Calculated properties

Calculations on NF3 adsorbed on bare hexagonal La2O3(0001) (coverage 0.83 per nm², intact) with r2SCAN+rVV10 (remark: at best metastable, as a reacted form is lower in r2SCAN+rVV10) yield a shortest bond from adsorbate N to surface La of 2.92 Å and a largest change in F-N bond length on adsorption of -0.006 Å.